pristine rutile TiO2(110), top Ti atom (originally bonded to 5 O) carrying 1 OCH3 (the surface has 1 H on its O atoms), surface unit cell of 1.15 nm² | r2SCAN+rVV10 (remark: sensitive to the slab's thickness) | Bader net atomic charge (NAC) of Ti: 2.35 e | total Bader charge of the ligands: -0.46 e | outward shift of the Ti atom: 0.44 Å | shortest titanium–surface bond length: 1.96 Å | number of surface atoms still bonded to the Ti atom: 5